Within PBE0-D4//rev-vdW-DF2, the sublimation Cu2(C10H17N2)2(s) → Cu2(C10H17N2)2(g) (C10H17N2 has SMILES CC1(C)CC2CC(C)(C)[N-]C2=N1) (molecular solid, SG Pbca, 4 f.u./cell) (remark: the same calculation in rev-vdW-DF2 missed its lab check on differences between like compounds) is found to have an electronic sublimation energy (no vibrational corrections) of 137.5 kJ/mol, a solid-to-gas enthalpy change at 298 K of 135.0 kJ/mol and a D4 term of the sublimation energy excluding zero-point and thermal effects of 149.3 kJ/mol. polar orthorhombic (Pca21) HfO2 with Ca on 3.12% of the cation sites and compensating vacancies on 1.56% of the O sites (clamped to the polar phase's (111) plane at 0% biaxial strain, in its own lowest orientation, one quasi-random Hf31CaO63 cell) was studied in r²SCAN (remark: not checked against measurements), where its calculated band gap (counting any defect levels) equals 4.13 eV. a freestanding (100)-oriented film of TiO₂ in the α-PbO₂ structure (Pbcn, 4 cation layers thick) (indexing cell: 4.5 × 5.5 × 4.9 Å, adsorbates: none) was studied in r2SCAN+rVV10 (remark: not checked against measurements), where its average nearest-neighbour bond length in cation plane 1 counted inwards from the surface (mean of upper and lower faces) equals 1.863 Å and its average nearest-neighbour bond length in cation plane 2 counted inwards from the surface (mean of upper and lower faces) equals 1.944 Å. Within HSE06 on r2SCAN geometries, a Zn atom (bonded to 4 O; 3.06 Å from the defect) at an O vacancy holding one H (charge -1; as H on metal; the missing O was bonded to 1 In and 2 Ga; nearest metals Ga at 1.8 Å, Ga at 2.0 Å, Ga at 2.8 Å, In at 3.0 Å and Zn at 3.3 Å) in amorphous InGaZnO_x (In/Ga/Zn molar ratio 1/3/2) (remark: such values missed their lab check; a learned potential made the glass; metals trap two of the electrons, and in HSE06 such forms are almost never as stable as charge +1; includes a lasting rearrangement of the glass) is found to have a ⁶⁷Zn NMR quadrupolar coupling parameter C_Q of 20.1 MHz. Within DLPNO-CCSD(T)/CBS//B3LYP-D4 plus ωB97M-V/SMD solvation, the aqueous reaction HF + SiF(NH2)3 → NH3 + SiF2(NH2)2 (undissociated molecules at 1 mol/L in pure water, no explicit solvent) (remark: checked against only a few measurements; the continuum hydrates HF too weakly) is found to have a reaction free energy at 25 °C of -86.1 kJ/mol. An In atom (neighbours O at 2.09, 2.12, 2.13, 2.18 and 2.27 Å; nearest metal Ga at 3.06 Å; 4.82 Å from the defect) at an O vacancy (charge +1; the missing O was bonded to 3 In and 1 Zn; nearest metals In at 1.8 Å, Zn at 1.9 Å, In at 2.5 Å, In at 2.6 Å and Ga at 3.5 Å) in InGaZnO₄ in the amorphous state was studied in r²SCAN (remark: not checked against measurements; a learned potential made the glass; this method's Ga and In couplings were 30 to 70% too small in two measured radicals; the isotropic part lacks core polarization; this form is never the stable one in HSE06), where its a_iso(¹¹⁵In) equals 45.2 MHz, its smallest-magnitude principal value of the ¹¹⁵In hyperfine tensor equals 43.7 MHz, its intermediate-magnitude principal value of the ¹¹⁵In hyperfine tensor equals 44.0 MHz and its largest-magnitude principal value of the ¹¹⁵In hyperfine tensor equals 47.9 MHz. Interstitial C in Mo (Im-3m) (most stable site, C next to 6 Mo) was studied in r²SCAN (remark: rough, from a coarse k-mesh), where its trace of the relaxation volume tensor equals 8.1 Å3. Within rev-vdW-DF2//r2SCAN+rVV10, SiI₄ on an a-Al₂O₃ surface with an OH density of 7.2 nm⁻² (intact molecule, surface coverage 0.90 nm^-2) (remark: not checked against measurements; one small patch, and a learned potential made the glass; the surface is metastable, as it has a lower form; at best metastable, as a reacted form is lower in r2SCAN+rVV10) is found to have an adsorption energy (negative if bound) of -0.65 eV.